Calculated properties

formula	space group	case	method	remark	result
α-cristobalite SiO2(101) with 4.9 single silanols per nm²	-	loss peak (mostly the O-H stretch of hydrogen-bonded OH bonded to Si; the higher in wavenumber of 2 such) in the infrared difference spectrum (after less before, reacting groups only, field normal to the surface, 20 cm-1 line width) of the step Ge-O-H* + Hf(NMe2)4 → Ge-O-Hf(NMe2)3* + HNMe2 (earlier: GeCl4 binds at O-H and loses Cl as HCl, then H2O replaces the grafted group's Cl with OH, releasing HCl (three times)), 1.6 nm² cell	r²SCAN+rVV10	such values missed their lab check in r2SCAN+rVV10; the product may have lower forms	harmonic wavenumber 3620 1/cm
Ru(acac)2(CO)2* → Ru(acac)(CO)2* + acac* (acac = acetylacetonate) on Ru(10-15) with a preadsorbed Si layer of 5.9 per nm²	-	1.69 nm² cell, acac: acetylacetonate	optB88-vdW//rev-vdW-DF2	the same calculation in rev-vdW-DF2 missed its lab check on clean surfaces' barriers; the clean surface was searched harder than the layer; DFT didn't follow the whole path; the clean surface's value is doubtful; it binds differently on the clean surface	change in transition-state energy from the clean surface, with both energies relative to the gas 2.11 eV
reaction TiCp2* → Ti(Cp)* + (Cp)* on Si/Ti-terminated Ti5Si3(0001)	-	-	harmonic transition-state theory on r²SCAN+rVV10//rev-vdW-DF2	the same calculation in rev-vdW-DF2 missed its lab check on barriers; run without spin, with rev-vdW-DF2's change with spin added; the program warned about an electronic state	log10(k_f/s⁻¹) at 200 °C 4.7; log10(k_f/s⁻¹) at 300 °C 6.2; log10(k_f/s⁻¹) at 400 °C 7.3; log10 of the backward rate constant in site⁻¹ s⁻¹ at 300 °C and unit coverages 5.5
bare hexagonal La2O3(0001)	-	surface O atom (bonded to Mo of the adsorbate; 3.6 Å above the adsorbate-free surface's top heavy atom) beside reacted MoF6 (split into F5MoO (with O from the slab, on La) and F (on La)), coverage 0.83 per nm²	r²SCAN ΔSCF on r²SCAN+rVV10 geometries	its lab check passed, but had no case like this; the substrate's O line converged slowly; other products may be lower; a little less sure, as it converged slowly	O 1s binding energy shift relative to the substrate peak 3.69 eV; final-state (screening) contribution to the O 1s binding energy shift from the substrate line -0.25 eV
glassy In2O3	-	In atom (bonded to 5 O; 2.77 Å from the defect) at an O vacancy holding two H (charge +2; as one H on metal and a hydroxyl; the missing O was bonded to 4 In; nearest metals In at 2.1 Å, In at 2.1 Å, In at 2.4 Å, In at 2.6 Å and In at 3.5 Å)	r2SCAN	such values missed their lab check, which had only other elements; a learned potential made the glass	¹¹⁵In C_Q -174 MHz; electric field gradient asymmetry parameter 0.54
m-HfO2	-	Y-W pair (Y_Hf–W_Hf), ground-state structure at each charge state q	r2SCAN	the supercell may bias an open shell's anisotropy; not checked against measurements	strain derivative of the formation energy in charge state 0 under tensile biaxial strain in the (001) plane -40 meV/%; strain coefficient of the formation energy for uniaxial stress along [100], tension positive, charge state q = 0 -17 meV/%
sapphire (Al2O3)	-	N-Ga pair (N_O–Ga_Al), charge +2, spin 1/2, about C1 symmetry, nucleus: Al with 6 O at 1.84 to 2.04 Å, 2.88 Å from the atom with the most spin	r²SCAN on HSE06 geometries	-	aluminum-27 nuclear quadrupole coupling eQV_zz/h 5.93 MHz; net unpaired spin inside the atomic Voronoi polyhedron 0.009 electrons
self-trapped holes (a peroxide at charge +2) in amorphous Ga-Zn oxide (Ga:Zn = 2:1)	-	E_F = E_c, referenced to the perfect (defect-free) film	HSE06	a learned potential made the glass; not checked against measurements, and a related check on crystals missed	σ(E_form) across sites, E_F = E_VBM, charge +2 0.32 eV
amorphous InGaZnO_x (In/Ga/Zn molar ratio 4/1/1)	-	O atom (bonded to 2 In and 2 Ga; 3.47 Å from the defect) at interstitial H (charge -1; as a hydroxyl; nearest metals In at 2.6 Å, In at 2.7 Å, In at 2.7 Å, In at 3.0 Å and In at 3.1 Å)	LAK on r²SCAN geometries	such values missed their lab check; a learned potential made the glass; it may ionize in a larger cell; metals trap two of the electrons, and in HSE06 such forms are almost never as stable as charge +1	oxygen-17 quadrupolar coupling C_Q 3.63 MHz
Re adatom on a freestanding 2H-WS2 monolayer	-	-	rev-vdW-DF2	-	thermodynamically stable charge state with the Fermi level at mid-gap 0.00 e
H-terminated Si(100)-(2×1) (one H per dimer atom)	-	band of the C-C stretch of CH2 bonded to C and Si (mixed with the rock of CH3 bonded to C; wag of CH2 bonded to C and Si; the higher in wavenumber of 2 such; one mode per cell) at the reacting site after the step Si-H* + Si(nPr)Cl3 → Si-Si(nPr)Cl2* + HCl, lateral cell size 1.2 nm²	rev-vdW-DF2	not checked against measurements; the product may have lower forms	out-of-plane IR intensity per cell 0.0 km/mol
SiBr3Cl adsorbed on the Si-terminated HfSi(210) surface (b < c < a)	-	-	rev-vdW-DF2	-	ΔZPE of adsorption 0.01 eV; q_Bader(ads) -0.19 e; adsorption-induced work function shift Δφ for a surface area of 1.07 nm² per adsorbate -0.31 eV; wavenumber of the stiffest harmonic adsorbate mode 546 1/cm
MoP	P-6m2	Cl migration by the interstitial mechanism, on the way Cl takes a site of P and pushes that atom out, at the highest saddle for diffusion along [001], Cl next to 4 Mo and 2 P, host P displaced off the lattice sites	r2SCAN	-	shortest Cl-Mo interatomic distance 2.25 angstrom; shortest Cl-P interatomic distance 2.32 angstrom; d(Cl–V_P) with the vacancy at the nearest ideal P site 0.57 angstrom
clean Rh(111) single-crystal surface	-	ordered monolayer of the phosphonic acid C11H25O4P (R-PO(OH)2 → RPO3H* + ½ H2, R = 11-hydroxyundecyl), grafting density 4.02 molecules/nm², 1 per simulation cell	rev-vdW-DF2	this kind of calculation missed its lab check; such changes were mostly too negative	ΔWF upon coating -1.63 eV
amorphous InGaZnO_x (In/Ga/Zn molar ratio 10/1/1)	-	Ga atom (bonded to 4 O; 3.40 Å from the defect) at an O vacancy with one H 2.5 Å away (charge -1; as H on metal; the missing O was bonded to 3 In and 1 Ga; the metals nearest to the vacant site are Ga at 1.6 Å, In at 2.1 Å, In at 2.2 Å, In at 2.4 Å and In at 3.6 Å)	r2SCAN	such values missed their lab check; a learned potential made the glass; the structure isn't a minimum in HSE06; metals trap two of the electrons, and in HSE06 such forms are almost never as stable as charge +1	nuclear quadrupole coupling constant C_Q of ⁷¹Ga 13.0 MHz; electric field gradient asymmetry parameter 0.17
alpha-BeO	-	B atom occupying a Be lattice site, N↑ − N↓ equivalent to 0 μB at q = -3 and 1 μB at q = -4, higher-lying local minimum at q = -3	DD-r²SCAN	the same atoms are lower as another defect; an unsure charge correction; such values missed their lab check	spectral width of the emission at T = 0 K (h⁺ capture, initial q = -4) 0.74 eV
reaction Ti(C6H6)2(gas) + 4 SiH2I2(gas) ⟶ TiSi2(solid) + 2 C6H6(gas) + 2 SiI4(gas) + 4 H2(gas)	-	-	RPBE//rev-vdW-DF2	this method missed its lab check, putting depositions too far uphill	reaction energy without zero-point or thermal corrections -1.75 eV; Gibbs free energy of reaction at 200 °C and 1 bar partial pressure of each gas -3.10 eV; Gibbs free energy of reaction at 300 °C and 1 bar partial pressure of each gas -3.36 eV; Gibbs free energy of reaction at 400 °C and 1 bar partial pressure of each gas -3.62 eV
monoclinic As2Se3	No. 14	Be atom occupying an As lattice site, site 4e (3 × Se, mean bond length 2.42 Å)	r²SCAN+rVV10	-	distance between Be and its nearest neighbor Se in the +1 charge state 2.17 angstrom; off-centre displacement of the Be atom at charge +1 1.42 angstrom; distance between Be and its nearest neighbor Se in the 0 charge state 2.18 angstrom; off-centre displacement of the Be atom at charge 0 0.62 angstrom; distance between Be and its nearest neighbor Se in the -1 charge state 2.14 angstrom; off-centre displacement of the Be atom at charge -1 1.04 angstrom
IrAl	No. 221	Br bound to the Ir vacancy, Br coordinated by 8 Al and 5 Ir	r2SCAN	the real crystal is probably full of vacancies, unlike this ideal one; rough, from a coarse k-mesh	relaxation volume 10.7 Å³
a single Nb adatom on Pt(100)	-	-	transition-state theory on RPBE with r²SCAN+rVV10's prefactor	the same calculation in r2SCAN+rVV10 missed its lab check on barriers; the adatom is metastable, as it's lower once it enters or rearranges the surface	surface-diffusion hop rate per path, lowest-barrier direction, 25 °C 8.4e-18 s⁻¹; surface-diffusion hop rate per path, lowest-barrier direction, 100 °C 7.5e-12 s⁻¹; surface-diffusion hop rate per path, lowest-barrier direction, 250 °C 4.5e-05 s⁻¹; surface-diffusion hop rate per path, lowest-barrier direction, 400 °C 0.26 s⁻¹
clean GaN(11-20)	-	reaction Mg(C5H5)2(g) → MgC5H5* + C5H5* (dissociative adsorption; MgC5H5 goes to the Ga atom and C5H5 to the N atom) at two top atoms that face each other across a trough (bare Ga and bare N), 1.14 nm² cell	r²SCAN+rVV10	not checked against measurements; one fragment hasn't reached its own site	reaction energy from separated reactants to product -0.60 eV
fluorite CaF2	-	O-O pair (O_F–O_F), ground-state structure at each charge state q	r2SCAN	not checked against measurements	relaxation volume at charge +2, Fermi level at the top of the valence band 14.6 Å³; relaxation volume of the defect with charge +2, electron chemical potential at the CBM 36.1 Å³
hydroxylated w-ZnO(0001) with a bridging OH coverage of 5.6 nm⁻²	-	C atom (bonded to H and 2 C, and to Zn of the surface) of intact adsorbed acetylacetone (enol), surface concentration Γ = 0.92 nm⁻²	HSE06 ΔSCF on r²SCAN+rVV10 geometries	not checked against measurements; the slab has an unscreened polarization field; at best metastable, as a reacted form is lower; a bond of the surface opens	C 1s CLS vs. gaseous acetylacetone (C site bonded to H and 2 C) -2.90 eV
an O vacancy with added N near the interface of HfO2 on GaN(0001)	-	0.8 Å into the amorphous HfO2 from interface 1, the Ga face, (0001), of GaN against HfO2	r2SCAN	one site in one model; shallow levels aren't counted; includes a wider rearrangement of the stack; a more oxidized form may be more stable	stable charge state q at E_F = E_V (GaN) 3 e; stable charge state at the CBM of GaN -1 e